Au2AgZn in Cmmm, no. 65 was studied in PBEsol, where its formation energy equals -0.13 eV/atom.
CoZnSi in P21/m was studied in HSE06 (remark: doubtful: it includes the strain energy of another functional's geometry), where its formation energy equals -0.05 eV/atom.
ZnAl2Se3S in Cm, no. 8 was studied in r2SCAN, where its formation energy equals -1.03 eV/atom.
Ta2NbHfN4 in Pmm2, no. 25 was studied in rVV10, where its formation energy equals -1.24 eV/atom.
Within r2SCAN, Au5Pd in P4/mmm, no. 123 is found to have a formation energy of -0.05 eV/atom.
Within BLYP, Na2MgI4 in I4/mmm, no. 139 is found to have a formation energy of -1.16 eV/atom.
Within HSE06, Ba2HfTaO6 in Fm-3m, no. 225 (remark: doubtful: it includes the strain energy of another functional's geometry) is found to have a formation energy of -3.24 eV/atom.
KAgPo in P4/nmm, no. 129 was studied in SOGGA, where its formation energy equals -0.42 eV/atom.
Within LDA, TiGeSi in C2/m, no. 12 (remark: doubtful: it includes the strain energy of another functional's geometry) is found to have a formation energy of -0.40 eV/atom.
Within PBEsol, ZrAuCu4 in F-43m, no. 216 is found to have a formation energy of -0.30 eV/atom.
Within PET-OMat-S (machine-learned potential), WVSe2Te2 in P3m1, no. 156 (remark: doubtful: it includes the strain energy of another functional's geometry) is found to have a formation energy of -0.39 eV/atom.
Within PET-OMat-S (machine-learned potential), TaMn in Pm-3m is found to have a formation energy of -0.29 eV/atom.
Within r2SCAN+rVV10, PtAsS in Pmn21, no. 31 is found to have a formation energy of -0.46 eV/atom.
Within MACE-MPA-0 (machine-learned potential), AuInSb in R-3m, no. 166 is found to have a formation energy of -0.11 eV/atom.
Within HSE06, BeCd2Zn3Te6 in P3m1 is found to have a formation energy of -0.55 eV/atom.
Within BLYP, ScIrGa5 in P4/mmm, no. 123 is found to have a formation energy of -0.42 eV/atom.
Within AM05, BaPdInSn in R3m, no. 160 is found to have a formation energy of -0.59 eV/atom.
LiCuHgSnS4 in I-4, no. 82 was studied in MACE-MPA-0 (machine-learned potential), where its formation energy equals -0.52 eV/atom.
Ca2P in Pnnm, no. 58 was studied in PBEsol, where its formation energy equals -0.87 eV/atom.
OsAu5 in Cmmm, no. 65 was studied in LDA (remark: doubtful: it includes the strain energy of another functional's geometry), where its formation energy equals 0.43 eV/atom.
PbSbO2Br in Cmcm, no. 63 was studied in PBEsol, where its formation energy equals -1.30 eV/atom.
Within AM05, RhNi3 in I4/mmm, no. 139 is found to have a formation energy of 0.03 eV/atom.
Within PET-OMAD-S (machine-learned potential), Ga2Al3P3As2 in Imm2, no. 44 is found to have a formation energy of -0.45 eV/atom.
ScInAlN3 in P-3m1, no. 164 was studied in r2SCAN, where its formation energy equals -1.08 eV/atom.
Within PBEsol, Sr2Ni2Ru2Si3Ge in C2, no. 5 is found to have a formation energy of -0.62 eV/atom.
Y2IrSi2 in P4/mbm, no. 127 was studied in r2SCAN+rVV10, where its formation energy equals -1.05 eV/atom.
Ti2HgCl4 in C2/m, no. 12 was studied in PET-OMAD-S+D3(BJ) (machine-learned potential), where its formation energy equals -1.34 eV/atom.
ordered CaSe0.5Te0.5 in P4/mmm, no. 123 was studied in PBEsol, where its formation energy equals -1.81 eV/atom.
ZrSbSe in Immm, no. 71 was studied in LDA, where its formation energy equals -1.01 eV/atom.
Within vdW-DF3-opt2, SrK2S2 in P-3m1, no. 164 is found to have a formation energy of -1.57 eV/atom.
Within r2SCAN+D3(BJ), Ga2Br4ICl in Cm, no. 8 is found to have a formation energy of -1.05 eV/atom.
Y3Ag2In in P4/mmm, no. 123 was studied in r2SCAN, where its formation energy equals -0.45 eV/atom.